{"compound": "trigonal CsIrS2", "space_group": "P-3m1", "method": "r2SCAN+SOC", "m_h* (harmonic average over directions) [mₑ]": 1.103}
{"compound": "tetragonal AuAlS2", "space_group": "I-42d", "method": "PBEsol+U", "m_h* (harmonic average over directions) [mₑ]": 0.437, "highest Gamma-point phonon wavenumber of the calculated cell [cm-1]": 438.4}